Calculated properties

Within r²SCAN, an In atom (with a share of the trapped electrons; neighbours O at 2.11, 2.12 and 2.23 Å; H at 1.80 Å; nearest metal In at 2.99 Å; 1.53 Å from the defect) at an O vacancy holding one H (charge -1; as H on metal; the missing O was bonded to 4 In; nearest metals In at 1.5 Å, In at 2.1 Å, In at 2.2 Å, In at 2.5 Å and Zn at 3.7 Å) in amorphous indium gallium zinc oxide with an atomic ratio of In:Ga:Zn = 5:1:6 (remark: a learned potential made the glass; it may ionize in a larger cell; metals trap two of the electrons, and in HSE06 such forms are almost never as stable as charge +1) is found to have a change in s-orbital occupation in the atomic sphere relative to the same atom in the defect-free structure of 0.05.
The Va_As-Si_As associate in GaAs (charge -1, spin 1/2, about C1 symmetry, nucleus: As with 4 Ga at 2.44 to 2.48 Å, 2.48 Å from the atom with the most spin) was studied in HSE06 (remark: this charge is never the stable one; the isotropic part lacks core polarization; in a test radical the isotropic part was over 25% off the all-electron value), where its principal HFCC A(⁷⁵As), smallest in magnitude equals 98.7 MHz, its ⁷⁵As principal hyperfine coupling constant of intermediate magnitude equals 103 MHz and its principal HFCC A(⁷⁵As), greatest in magnitude equals 155 MHz.